Calculated properties

tetragonal BiOF (001)/rhombohedral NaHF2 (01-12) junction; r2SCAN+rVV10; work of interfacial separation 0.34 J m-2; shortest interfacial contact distance 2.31 angstrom; interface dipole potential step ΔV 0.04 eV
amorphous La0.6Nb0.4O1.9 on GaN; r2SCAN with hybrid band edges (remark: a learned potential made the glass; this method failed a lab check: barrier for electrons); conduction band offset of the insulator with respect to the semiconductor 1.429 eV
hexagonal NbSe2 (0001)/cubic SiC2N4 (111) junction; r2SCAN+rVV10; shortest interfacial contact distance 1.89 angstrom
4H-SiC–a-MgZrO3 interface; dielectric-dependent PBE0 (remark: a learned potential made the glass); computed band-gap energy of the gate insulator 5.963 eV